Computed values

When Fe₂MoO₆ in Cc is calculated with r²SCAN+U, the magnetic moment is 0.00 μB/atom.